NiRu (Pm-3m, #221) by PET-OMat-S (machine-learned potential) (remark: doubtful: the cell is unstable against strain in DFT) → elastic constant C11 239.5 GPa, elastic constant C12 266.1 GPa, elastic constant C44 178.6 GPa
Y3Si (R-3m) by PET-OMat-S (machine-learned potential) → elastic constant C11 27.59 GPa, elastic constant C12 34.97 GPa, elastic constant C13 26.56 GPa, elastic constant C33 88.95 GPa, elastic constant C44 17.39 GPa
CuPtAgAl (F-43m, #216) by DFT-HSE06 (remark: doubtful: the cell is unstable against strain in DFT) → elastic constant C11 127.1 GPa, elastic constant C12 161.9 GPa, elastic constant C44 52.32 GPa
SmSc2O4Cl (P4/mmm, #123) by SevenNet-l3i5 (machine-learned potential) → elastic constant C11 199.2 GPa, elastic constant C12 69.68 GPa, elastic constant C13 21.73 GPa, elastic constant C33 111.6 GPa, elastic constant C44 -39.22 GPa